Calculated properties

[DFT-r2SCAN] Ta2Mo3 [I4/mmm]: formation energy = -0.20 eV per atom
[DFT-r2SCAN] Ta9Os8AuSn3Sb6 [P31m]: formation energy = -0.28 eV per atom
[DFT-r2SCAN] InTa2O4F3 [P4mm]: formation energy = -2.89 eV per atom
[r²SCAN+U] LiCu3HfTiO6 [C2]: formation energy = -2.29 eV per atom
[DFT-r2SCAN] Ga2BiSb2 [P3m1]: formation energy = -0.17 eV per atom
[DFT-r2SCAN] Cs2MnFe3As4 [C222]: formation energy = -0.46 eV per atom
[DFT-r2SCAN] TiFeRuSi [F-43m]: formation energy = -0.71 eV per atom
[DFT-PBEsol] Ti4NbN4 [I4/m]: formation energy = -1.71 eV per atom
[DFT-HSE06] Na2AuP [Cmcm]: formation energy = -0.51 eV per atom
[DFT-r2SCAN] Ag3In4AsS6 [R3]: formation energy = -0.55 eV per atom
[r²SCAN+rVV10] B2AsP [P-4m2]: formation energy = -0.29 eV per atom
[DFT-r2SCAN] Re3CO [P-3m1]: formation energy = -0.53 eV per atom
[DFT-r2SCAN] Sr8In3 [P-1]: formation energy = -0.37 eV per atom
[DFT-HSE06] ZnSb2 [P21/c]: formation energy = -0.12 eV per atom
[r²SCAN+U] Sr3Cu4O8 [P21/c]: formation energy = -1.75 eV per atom
[DFT-r2SCAN] MgAl3SiAs5 [C2221]: formation energy = -0.53 eV per atom